At the DFT (r2SCAN) level, ScZrPd2Zn2 [P-3m1] shows a 3d orbital population per Sc atom (occupied states) of 2.0, a normalized first moment of the occupied Sc 3d projected density of states about EF of -1.89 eV, a 4d orbital population per Zr atom (occupied states) of 3.3, a normalized first moment of the occupied Zr 4d projected density of states about EF of -2.10 eV, a 4d orbital population per Pd atom (occupied states) of 9.4 and a normalized first moment of the occupied Pd 4d projected density of states about EF of -3.42 eV.
According to DFT (r2SCAN), K3In2RhO6 [C2/m] has a 4d orbital population per Rh atom (occupied states) of 7.3, a mean energy of the filled rhodium 4d states measured from the valence band edge of -1.80 eV, a 2p orbital population per O atom (occupied states) of 5.0 and a mean energy of the filled oxygen 2p states measured from the valence band edge of -3.11 eV.
At the r2SCAN+U level, Sr3Fe2TeO9 [P-3c1] shows a 2p orbital population per O atom (occupied states) of 5.2 and a mean energy of the filled oxygen 2p states measured from the valence band edge of -2.16 eV.
According to DFT (r2SCAN), La3Ni2Ga7 [R-3m] has a 5d orbital population per La atom (occupied states) of 2.3, a normalized first moment of the occupied La 5d projected density of states about EF of -2.24 eV, a 4f orbital population per La atom (occupied states) of 0.2, a normalized first moment of the occupied La 4f projected density of states about EF of -1.38 eV, a 3d orbital population per Ni atom (occupied states) of 8.9 and a normalized first moment of the occupied Ni 3d projected density of states about EF of -1.69 eV.
At the DFT (r2SCAN) level, GdAg2InO4 [P-3m1] shows a 4d orbital population per Ag atom (occupied states) of 9.7, a mean energy of the filled silver 4d states measured from the valence band edge of -2.59 eV, a 5d orbital population per Gd atom (occupied states) of 1.2, a mean energy of the filled gadolinium 5d states measured from the valence band edge of -3.00 eV, a 4f orbital population per Gd atom (occupied states) of 7.1 and a mean energy of the filled gadolinium 4f states measured from the valence band edge of -2.36 eV.
According to DFT (r2SCAN), scandium [P63/mmc] has a 3d orbital population per Sc atom (occupied states) of 1.9 and a normalized first moment of the occupied Sc 3d projected density of states about EF of -0.90 eV.
At the DFT (r2SCAN) level, Pd5Ge3 [C2/c] shows a 4d orbital population per Pd atom (occupied states) of 9.3, a normalized first moment of the occupied Pd 4d projected density of states about EF of -3.54 eV, a 4s orbital population per Ge atom (occupied states) of 1.4, a normalized first moment of the occupied Ge 4s projected density of states about EF of -9.36 eV, a 4p orbital population per Ge atom (occupied states) of 2.7 and a normalized first moment of the occupied Ge 4p projected density of states about EF of -4.15 eV.
At the DFT (r2SCAN) level, CaYNi2P2 [P-3m1] shows a 4d orbital population per Y atom (occupied states) of 2.1, a 3d orbital population per Ni atom (occupied states) of 9.0, a normalized first moment of the occupied Ni 3d projected density of states about EF of -1.90 eV, a 3p orbital population per P atom (occupied states) of 4.2 and a normalized first moment of the occupied P 3p projected density of states about EF of -3.69 eV.
According to DFT (r2SCAN), Dy5Au2Sb [I4/mcm] has a 5p orbital population per Sb atom (occupied states) of 3.8 and a normalized first moment of the occupied Sb 5p projected density of states about EF of -3.04 eV.
At the r2SCAN+U level, ferrous orthotitanate [C2/c] shows a 3d orbital population per Fe atom (occupied states) of 6.2, a mean energy of the filled iron 3d states measured from the valence band edge of -3.85 eV, a 3d orbital population per Ti atom (occupied states) of 1.9, a mean energy of the filled titanium 3d states measured from the valence band edge of -5.39 eV, a 2p orbital population per O atom (occupied states) of 5.1 and a mean energy of the filled oxygen 2p states measured from the valence band edge of -4.74 eV.
At the r2SCAN+rVV10 level, Ca6As2PS [P21/c] shows a 4s orbital population per As atom (occupied states) of 1.8, a normalized first moment of the occupied As 4s projected density of states about EF of -10.71 eV, a 4p orbital population per As atom (occupied states) of 4.9, a normalized first moment of the occupied As 4p projected density of states about EF of -2.56 eV, a 3p orbital population per P atom (occupied states) of 5.0 and a normalized first moment of the occupied P 3p projected density of states about EF of -2.68 eV.
According to DFT (r2SCAN), La3Pt7Si4 [C2/m] has a 5d orbital population per La atom (occupied states) of 2.3, a normalized first moment of the occupied La 5d projected density of states about EF of -3.42 eV, a 4f orbital population per La atom (occupied states) of 0.2, a normalized first moment of the occupied La 4f projected density of states about EF of -2.64 eV, a 5d orbital population per Pt atom (occupied states) of 8.9 and a normalized first moment of the occupied Pt 5d projected density of states about EF of -3.78 eV.
At the DFT (r2SCAN) level, Zr2Co3 [Immm] shows a 4d orbital population per Zr atom (occupied states) of 3.1, a normalized first moment of the occupied Zr 4d projected density of states about EF of -2.29 eV, a 3d orbital population per Co atom (occupied states) of 7.8 and a normalized first moment of the occupied Co 3d projected density of states about EF of -2.53 eV.
According to r2SCAN+rVV10, InSbSe [Cm] has a 5s orbital population per In atom (occupied states) of 1.1, a mean energy of the filled indium 5s states measured from the valence band edge of -5.47 eV, a 5p orbital population per In atom (occupied states) of 1.6, a 5s orbital population per Sb atom (occupied states) of 1.7, a mean energy of the filled antimony 5s states measured from the valence band edge of -8.34 eV and a 5p orbital population per Sb atom (occupied states) of 3.2.
At the DFT (r2SCAN) level, CaIrGe3 [I4mm] shows a 5d orbital population per Ir atom (occupied states) of 8.2, a normalized first moment of the occupied Ir 5d projected density of states about EF of -3.22 eV, a 4s orbital population per Ge atom (occupied states) of 1.5, a normalized first moment of the occupied Ge 4s projected density of states about EF of -8.56 eV, a 4p orbital population per Ge atom (occupied states) of 2.8 and a normalized first moment of the occupied Ge 4p projected density of states about EF of -3.56 eV.
At the r2SCAN+U level, PbNiPdO4 [Imma] shows a 6s orbital population per Pb atom (occupied states) of 1.7, a mean energy of the filled lead 6s states measured from the valence band edge of -6.48 eV, a 6p orbital population per Pb atom (occupied states) of 1.0, a mean energy of the filled lead 6p states measured from the valence band edge of -4.22 eV, a 3d orbital population per Ni atom (occupied states) of 8.2 and a mean energy of the filled nickel 3d states measured from the valence band edge of -3.76 eV.